1. gas-phase dissociative ionization e⁻ + AlMeCl2 → AlCl2 + CH3⁺ + 2 e⁻: CCSD(T)//ωB97X-D3(BJ) (remark: not checked against measurements) E_th (thermochemical, 0 K) 13.39 eV
2. CClBrI⁺ + Cl + 2e⁻ channel in electron ionization of gaseous CCl2BrI: B2GP-PLYP-D3(BJ)//ωB97X-D3(BJ) (remark: this method's mean absolute error is over its lab check's limit) E_th (thermochemical, 0 K) 10.47 eV
3. W⁻ formation from gaseous W(NH3) by electron attachment with loss of neutral NH3: B2GP-PLYP-D3(BJ)//ωB97X-D3(BJ) (remark: not checked against measurements) E_th (thermochemical, 0 K) 0.19 eV
4. the gas-phase dissociative electron attachment e⁻ + SiOCl → SiO + Cl⁻: B2GP-PLYP-D3(BJ)//ωB97X-D3(BJ) (remark: not checked against measurements) E_th (thermochemical, 0 K) -1.68 eV
5. SnO⁺ + I + 2e⁻ channel in electron ionization of gaseous SnOI: ωB97M-V//ωB97X-D3(BJ) (remark: not checked against measurements) E_th (thermochemical, 0 K) 10.20 eV
6. the gas-phase dissociative electron attachment e⁻ + WMe4 → WMe3⁻ + CH3: r2SCAN-D4//ωB97X-D3(BJ) (remark: not checked against measurements) E_th (thermochemical, 0 K) 2.65 eV
7. gas-phase ion-pair formation e⁻ + BMe(OMe)2 → BMe(OMe)⁺ + OCH3⁻ + e⁻: PBE0-D3(BJ)//ωB97X-D3(BJ) (remark: not checked against measurements) E_th (thermochemical, 0 K) 9.90 eV
8. gas-phase dissociative ionization e⁻ + BMeBr → BMe⁺ + Br + 2 e⁻: PBE0-D3(BJ)//ωB97X-D3(BJ) (remark: not checked against measurements) E_th (thermochemical, 0 K) 12.14 eV
9. dissociative electron ionisation of an isolated ZnClBr molecule giving neutral ZnBr, Cl⁺ and 2 outgoing electrons: CCSD(T)//ωB97X-D3(BJ) (remark: not checked against measurements) E_th (thermochemical, 0 K) 17.34 eV
10. gas-phase ion-pair formation e⁻ + SiMe3(iPr) → SiMe2(iPr)⁺ + CH3⁻ + e⁻: CCSD(T)//ωB97X-D3(BJ) (remark: not checked against measurements) E_th (thermochemical, 0 K) 10.04 eV
11. gas-phase dissociative ionization e⁻ + AlBr3(thf) → AlBr2(thf) + Br⁺ + 2 e⁻, thf: tetrahydrofuran: ωB97M-V//ωB97X-D3(BJ) (remark: not checked against measurements) E_th (thermochemical, 0 K) 16.33 eV
12. the gas-phase dissociative electron attachment e⁻ + Ta(NtBu)F2 → TaF2 + NtBu⁻: B2GP-PLYP-D3(BJ)//ωB97X-D3(BJ) (remark: not checked against measurements; a ground state's spin is unsure) E_th (thermochemical, 0 K) 6.01 eV
13. gas-phase ion-pair formation e⁻ + Hacnac → CH3C(O)CHC(CH3)NH⁻ + CH3⁺ + e⁻, parent molecule: 4-methylamino-3-penten-2-one: PBE0-D3(BJ)//ωB97X-D3(BJ) (remark: not checked against measurements) E_th (thermochemical, 0 K) 11.08 eV
14. reaction NbH3(g) + e⁻ → NbH2(g) + H⁻(g): CCSD(T)//ωB97X-D3(BJ) (remark: not checked against measurements; a structure keeps a stray imaginary mode) E_th (thermochemical, 0 K) 2.01 eV
15. the gas-phase dissociative electron attachment e⁻ + Hmmp → CH3OCH2C(CH3)OH + CH3⁻, parent molecule: 1-methoxy-2-methyl-2-propanol: CCSD(T)//ωB97X-D3(BJ) (remark: not checked against measurements) E_th (thermochemical, 0 K) 3.61 eV
16. gas-phase dissociative electron attachment e⁻ + ZrF4(SMe2) → ZrF3(SMe2) + F⁻: B2GP-PLYP-D3(BJ)//ωB97X-D3(BJ) (remark: not checked against measurements) E_th (thermochemical, 0 K) 3.39 eV